Computed values

## Ge4 S2 Se1 Te1 [Pc]
LDA results
remark: doubtful: it includes the strain energy of another functional's geometry
ΔE_mix vs. Pmn21 Ge₂SSe and Pmn21 Ge₂STe: 10.03 meV atom⁻¹